At the r²SCAN+rVV10 level, the reaction C2H5O* → C2H5* + O* at a full inhibitor layer of ethanol (bound by EtOH → C2H5O* + ½ H2; 5.7 per nm²) on clean (0001) surface of ruthenium (1.57 nm² cell) (remark: the reference surface relaxed to a lower form) shows a d_TS(O–C) of the bond cleaved in the reaction of 1.95 angstrom and a lower limit on the imaginary-mode wavenumber at the TS of 526 cm^-1. At the r2SCAN level, an In atom (bonded to 5 O; 3.88 Å from the defect) at interstitial H (charge -1; as a hydroxyl; nearest metals Ga at 2.3 Å, Zn at 2.5 Å, Ga at 2.6 Å, In at 2.8 Å and In at 2.8 Å) in amorphous indium gallium zinc oxide with an atomic ratio of In:Ga:Zn = 3:2:1 (remark: such values missed their lab check, which had only other elements; a learned potential made the glass; metals trap two of the electrons, and in HSE06 such forms are almost never as stable as charge +1; includes a lasting rearrangement of the glass) shows a ¹¹⁵In C_Q of 162 MHz and an asymmetry parameter of the nuclear quadrupole interaction of 0.38. According to r2SCAN, copper (Cu) (Fm-3m, #225) (in tension along [111], other stresses relaxed) has a transverse strain along [1-10] at 1% tensile strain of -0.3 %, a transverse strain along [1-10] at 2.5% tensile strain of -0.6 %, a transverse strain along [1-10] at 5% tensile strain of -1.1 %, a transverse strain along [1-10] at 7.5% tensile strain of -1.5 % and a transverse strain along [1-10] at 10% tensile strain of -1.8 %. At the rev-vdW-DF2 level, H(ads) on W(110) (remark: this method missed its lab check) shows a ΔE_f (vs. H2(g)) of -0.73 eV. At the r²SCAN+rVV10 level, H2 adsorbed on amorphous Si3N4 with 4.3 NH2 and 4.3 NH per nm², carrying the product of N-H* + RuCp2 → N-Ru(C5H5)* + CpH (1.16 nm² cell) (remark: one patch of a glass that a learned potential made; the reference surface relaxed to a lower form; the slab has a lower form) shows a change in surface dipole moment per simulation cell upon adsorption (positive when its positive end faces outward) of 0.00 e Å, a ΔE_ZPE of adsorption of 0.07 eV and a harmonic adsorption entropy at 250 °C and 1 bar of -84 J/(mol K). According to HSE06-D3(BJ)//r²SCAN+rVV10, the reaction Cu(tfac)* + H* (on O) → Cu vacancy holding 1 H + Cu(tfac)(g) (tfac = trifluoroacetylacetonate) at a top Cu atom (originally bonded to 1 O) on pristine Cu2O(111) surface (1.24 nm² cell) (remark: not checked against measurements; its electronic state is in doubt) has a ΔE_des of the etch product of 3.99 eV. At the ωB97M(2)//PBE0-D3(BJ) level, the gas-phase reaction InMe2(NEt2) → InMe2(NHEt) + C2H4 (remark: not checked against measurements) shows a Δ‡H at 298 K (one step) of 261.9 kJ/mol. At the r2SCAN level, a Zn atom (bonded to 4 O; 3.35 Å from the defect) at an O vacancy (charge +2; the missing O was bonded to 1 In, 1 Ga and 1 Zn; nearest metals Zn at 2.2 Å, Ga at 3.0 Å, Zn at 3.4 Å, In at 3.4 Å and Zn at 3.4 Å) in amorphous InGaZnO4 with a low mass density of 5.24 g cm⁻³ (remark: such values missed their lab check; a learned potential made the glass; the structure isn't a minimum in HSE06; includes a lasting rearrangement of the glass) shows a ⁶⁷Zn C_Q of 21.7 MHz and an asymmetry parameter of the nuclear quadrupole interaction of 0.40. According to DLPNO-CCSD(T)/CBS//B3LYP-D4 plus ωB97M-V/SMD solvation with no outer waters, the aqueous equilibrium [Al(SO4)(H2O)5]⁺ + SO4²⁻ ⇌ [Al(SO4)2(H2O)4]⁻ + H2O (ligand, in any protonation state: sulfate) (remark: the same calculation in ωB97M-V/SMD missed its lab check; the method's mean absolute error on like measurements is 9.5 log units) has a base-10 logarithm of the binding constant K at 25 °C of 14.1. At the ωB97M-V//ωB97X-D3(BJ) level, the gas-phase dissociation Ru(CO)4(CNMe)⁺ → Ru(CO)3(CNMe)⁺ + CO (CNMe: methyl isocyanide) (remark: not checked against measurements; far from the other functionals) shows a dissociation energy at 0 K of 1.00 eV. At the harmonic transition-state theory on r²SCAN+rVV10//rev-vdW-DF2 level, the CH2CH(C)O* + O* → CHCH(C)O* + OH* step on the (111) surface of Mo (remark: the same calculation in rev-vdW-DF2 missed its lab check on barriers) shows a log10 of the forward reaction rate per site in s⁻¹ at unit coverages and 200 °C of -3.6, a log10 of the forward reaction rate per site in s⁻¹ at unit coverages and 300 °C of -0.7, a log10 of the forward reaction rate per site in s⁻¹ at unit coverages and 400 °C of 1.4 and a log10 of the reverse rate coefficient in s⁻¹ per surface site at 300 °C, for unit coverages of the reacting species of 1.2. According to RPBE, aluminium (Al) (Fm-3m, #225) (under a constant hydrostatic pressure of 4 GPa, in shear on (111) along [11-2], other stresses relaxed, stress and strain counted from the hydrostatic state) has a true shear stress τ at γ = 1.4% of 0.47 GPa, a true shear stress τ at γ = 3.5% of 1.15 GPa, a true shear stress τ at γ = 7% of 2.22 GPa, a true shear stress τ at γ = 10.5% of 2.93 GPa and a true shear stress τ at γ = 14% of 3.40 GPa. At the LDA level, Zr-alloyed SrTiO3 perovskite with 1 Zr on the Ti sublattice per 4 formula units ((111) film clamped to the lattice of SrRuO3, space group P1, pseudocubic axes a ≤ b ≤ c) (remark: the same calculation in PBEsol on the r2SCAN+rVV10 structure missed its lab check; for one orientation of the dopants) shows an a-axis high-frequency permittivity ε_∞ of 5.77, an ε_∞ (E ∥ b) of 5.78 and an electronic (ion-clamped) permittivity along c of 5.66. At the LC-ωPBE-D3(BJ)/SMD//B3LYP-D4 with no outer waters level, the aqueous-phase ligand exchange [Zn(H2O)6]²⁺ + C2H3N4⁻ → [Zn(C2H3N4)(H2O)5]⁺ + H2O (ligand, in any protonation state: 3-amino-1,2,4-triazole) (remark: the same calculation in ωB97M-V/SMD missed its lab check; the method's mean absolute error on like measurements is 8.8 log units) shows a base-10 logarithm of the binding constant K at 25 °C of 9.9. At the LDA on r²SCAN+rVV10 geometries level, a SrMoO3/t-PbZr0.5Ti0.5O3 (P4mm)/SrMoO3 (001) junction with SrO-terminated electrodes at zero bias (short circuit) (17 cation planes thick, ending in (Zr,Ti)O2, ordered alloy, cubic perovskite SrMoO3 strained to fit the film, abrupt single-domain model) (remark: the same calculation in r2SCAN+rVV10 missed its lab check; carriers spilled into the film in r2SCAN+rVV10, so barriers and fields reflect a pinned band edge, not the interface; includes any change in the interface's bonding) shows a change in the interfacial barrier E_C − E_F on ferroelectric switching (P away from minus toward the electrode) of 1.54 eV. According to ωB97X-D3(BJ), gaseous GeH3Br⁻ (doublet, anion of: bromogermane) has a Ge partial atomic charge (Hirshfeld) of -0.05 e, a minimum Hirshfeld charge on a single H atom of -0.14 e, a maximum Hirshfeld atomic charge q_max(H) of -0.12 e, a Br partial atomic charge (Hirshfeld) of -0.58 e, a spin population (Hirshfeld) of the germanium atom of 0.59 and a min. Hirshfeld spin on one H atom of 0.03.